Ca2AgSi3 (Fddd) / r²SCAN / silver 4d occupation number per atom: 9.8 / centre of gravity of the occupied Ag 4d states with respect to the Fermi energy: -5.83 eV / silicon 3p occupation number per atom: 3.5 / centre of gravity of the occupied Si 3p states with respect to the Fermi energy: -3.14 eV
ZnInON (Pca21) / r²SCAN / oxygen 2p occupation number per atom: 5.2 / mean energy of the filled oxygen 2p states measured from the valence band edge: -3.33 eV / nitrogen 2p occupation number per atom: 4.4 / mean energy of the filled nitrogen 2p states measured from the valence band edge: -2.02 eV
K2SiTe3O12 (R-3m) / r²SCAN / tellurium 5p occupation number per atom: 1.3 / mean energy of the filled tellurium 5p states measured from the valence band edge: -6.18 eV / oxygen 2p occupation number per atom: 5.1 / mean energy of the filled oxygen 2p states measured from the valence band edge: -2.81 eV
Y12Ni6Au (Im-3) / r²SCAN / yttrium 4d occupation number per atom: 2.1 / centre of gravity of the occupied Y 4d states with respect to the Fermi energy: -1.51 eV / nickel 3d occupation number per atom: 8.9 / centre of gravity of the occupied Ni 3d states with respect to the Fermi energy: -2.02 eV / gold 5d occupation number per atom: 9.6 / centre of gravity of the occupied Au 5d states with respect to the Fermi energy: -4.39 eV